PBEsol predicts that MoTaNb2C2 (space group P3m1) has a lowest Γ-point phonon frequency excluding acoustic modes (imaginary reported as negative) of 79.68 cm⁻¹, a phonon-limited in-plane resistivity ρ<sub>ab</sub> at 300 K of 22.74 μΩ-cm, a phonon-limited resistivity along the c axis at 300 K of 21.76 μΩ-cm, a λ<sub>ep</sub> of 0.345 and an electron mean free path (EMFP) at 300 K of 8.037 nm.
GAM predicts that the Ta-W compound Ta<sub>2</sub>W (space group P4/nmm) has a volume per atom of 17.4 Å³ per atom.
MACE-MPA-0 (machine-learned potential) gives YSbO<sub>4</sub> (space group I4<sub>1</sub>/amd) a volume per atom of 15.2 Å³ per atom.
PBEsol predicts that Sr<sub>2</sub>GeTe<sub>5</sub> (space group Cm) has a ρ of 5.547 g/cm3, an average nearest-neighbor distance of 2.916 Å, an a-axis lattice constant of 8.320 Å, a unit-cell parameter b of 11.19 Å, a length of lattice vector c of 7.052 Å and a conventional unit-cell parameter β of 126.1 degrees.
HSEsol gives Ga<sub>5</sub>PAs<sub>3</sub>Sb (space group Imm2) a calculated band gap of 1.06 eV.
SCAN+rVV10 gives In<sub>7</sub>P<sub>2</sub>As<sub>2</sub>Sb<sub>3</sub> (space group I-4m2) a volume per atom of 29.8 Å³ per atom.
M06-SX predicts that CdZnGe<sub>2</sub>P<sub>4</sub> (space group I-4) has a calculated band gap of 1.98 eV.
PBEsol predicts that In2Al (space group I4/mcm) has a c-axis resistivity–mean free path product of 8.525 10⁻¹⁶ Ω m².
DD-r2SCANH+SOC predicts that barium silver hafnium sulfide (BaAg<sub>2</sub>HfS<sub>4</sub>) (space group I222) has a calculated band gap of 2.03 eV.
HSE06 gives chalcopyrite CdGeP<sub>2</sub> (space group I-42d) ((001) biaxial strain, ε = -0.5%) a calculated band gap of 1.71 eV. In the lab, unstrained CdGeP2 (I-42d) shows a band gap of 1.8 eV.
PET-OMat-S (machine-learned potential) gives Ga<sub>3</sub>AlAs<sub>2</sub>Bi<sub>2</sub> (space group Pmm2) a shear modulus (VRH average) of 27.01 GPa, an aggregate Young's modulus Y (VRH) of 67.40 GPa, a Poisson's ratio (Voigt–Reuss–Hill average) of 0.248, an isotropic aggregate V<sub>P</sub> of 3.707 km/s, an isotropic aggregate V<sub>S</sub> of 2.146 km/s and a Debye temperature (elastic) of 232.3 K.
MS-PBEl predicts that the Ta-Ni-Ga compound TaNiGa (space group F-43m) has a calculated band gap of 0.29 eV.
rVV10 predicts that ZrTiSe<sub>2</sub>S<sub>4</sub> (space group Pm) has a heat of formation of -1.11 eV per atom.
r2SCAN+D3(BJ) gives As<sub>5</sub>P<sub>3</sub> (space group P3m1) (uniaxially strained by +1% along [11-20]) (remark: without LO-TO splitting) a highest phonon wavenumber at q = 0 (without LO–TO splitting) of 402 cm⁻¹.
PBEsol predicts that cesium calcium cadmium telluride (Cs<sub>2</sub>CaCd<sub>2</sub>Te<sub>4</sub>) (space group C2/m) (remark: doubtful) has an electron band mass of 0.40 m_e.
PET-OMat-S (machine-learned potential) gives Ni2AuZn (space group Cmmm) (remark: without LO-TO splitting) a highest phonon wavenumber at q = 0 (without LO–TO splitting) of 248 cm⁻¹.